I4/m Ti5Se4(110) on Fm-3m Ni(100) | r²SCAN+rVV10 | work per unit area to separate the interface into two free surfaces: 2.19 J/m^2 | shortest film–substrate distance: 2.30 angstrom | contact potential difference Φ(Ti$_{5}$Se$_{4}$) − Φ(Ni): -1.41 eV
Fm$\bar{3}$m RbF(100)/I$\bar{4}$ ZnIn$_{2}$Te$_{4}$(100) junction | r²SCAN+rVV10 with HSE06 band edges | hole barrier from RbF into ZnIn$_{2}$Te$_{4}$: -2.19 eV | electron barrier from ZnIn$_{2}$Te$_{4}$ into RbF: 4.11 eV
YAu$_{2}$Si (Cmcm) | r2SCAN meta-GGA | volume: 19.0 Å³ per atom
TaTc (Pm$\bar{3}$m) | r²SCAN+rVV10 | W$_{adh}$ with MgO(001) (DFT, r²SCAN+rVV10): 1.27 J/m^2
P63/mmc Ti3Al(10-10) on I4/mmm Ba2SnO4(001), fit 2 | r²SCAN+rVV10 with HSE06 band edges (remark: this method failed a lab check: a barrier's change between two metals on one substrate) | Schottky barrier Φ$_{n}$: 0.0368 eV | Schottky barrier Φ$_{p}$: 4.38 eV
R-3m PdCoO2(0001) on R-3m Bi(01-12), fit 2 | r²SCAN+rVV10 | work per unit area to separate the interface into two free surfaces: 3.08 J/m^2 | shortest film–substrate distance: 2.59 angstrom | contact potential difference Φ(PdCoO$_{2}$) − Φ(Bi): 0.662 eV
Cd$_{x}$Mg$_{1-x}$Se (x = 0.3125)/Hg$_{x}$Mg$_{1-x}$S (x = 0.6875) heterostructure on MgS$_{0.3125}$Se$_{0.6875}$(001) | HSE06+SOC | electron barrier from Cd$_{0.3125}$Mg$_{0.6875}$Se into Hg$_{0.6875}$Mg$_{0.3125}$S: -1.18 eV | hole barrier from Cd$_{0.3125}$Mg$_{0.6875}$Se into Hg$_{0.6875}$Mg$_{0.3125}$S: -0.181 eV | theoretical band gap of Cd$_{0.3125}$Mg$_{0.6875}$Se: 2.69 eV | theoretical band gap of Hg$_{0.6875}$Mg$_{0.3125}$S: 1.33 eV
Pnma Ca3AsN(100) on P42/mnm SnO2(110) | r²SCAN+rVV10 with HSE06 band edges | hole barrier from Ca$_{3}$AsN into SnO$_{2}$: 3.21 eV | electron barrier from SnO$_{2}$ into Ca$_{3}$AsN: 1.99 eV
F$\bar{4}$3m GaSb(110)/P2/c ScNbO$_{4}$(110) junction | r²SCAN+rVV10 with HSE06 band edges | hole barrier from GaSb into ScNbO$_{4}$: 4.16 eV | electron barrier from ScNbO$_{4}$ into GaSb: -0.366 eV
F$\bar{4}$3m AlAs(110)/Fm$\bar{3}$m PbTe(110) junction | r²SCAN+rVV10 with HSE06 band edges | hole barrier from AlAs into PbTe: -0.314 eV | electron barrier from PbTe into AlAs: 1.28 eV
P6$_{3}$/mmc Ti$_{2}$AlC(0001) on top of F$\bar{4}$3m BeS(100) | r²SCAN+rVV10 (remark: this method failed a lab check: work of separation) | work per unit area to separate the interface into two free surfaces: 2.50 J/m^2
GaN covered by a-Zr$_{0.6}$Ti$_{0.4}$O$_{2}$ | r²SCAN with hybrid band edges (remark: a learned potential made the glass) | hole injection barrier: 1.03 eV
Fm-3m NbN(100) on I4/mmm Ba2HfS4(001) | r²SCAN+rVV10 (remark: this method failed a lab check: work of separation) | work per unit area to separate the interface into two free surfaces: 0.845 J/m^2
Im-3 IrSb3(110) on F-43m BAs(110) | r²SCAN+rVV10 | shortest film–substrate distance: 2.13 angstrom
Im$\bar{3}$m W(110)/P2$_{1}$/c La$_{2}$Si$_{2}$O$_{7}$(011) interface | r²SCAN+rVV10 with HSE06 band edges (remark: this method failed a lab check: a barrier's change between two metals on one substrate) | Schottky barrier Φ$_{n}$: 2.79 eV | Schottky barrier Φ$_{p}$: 4.16 eV
Fm$\bar{3}$m K$_{2}$SiF$_{6}$(110)/Fm$\bar{3}$m BaO(100) junction | r²SCAN+rVV10 with HSE06 band edges | hole barrier from K$_{2}$SiF$_{6}$ into BaO: -6.13 eV | electron barrier from BaO into K$_{2}$SiF$_{6}$: 0.844 eV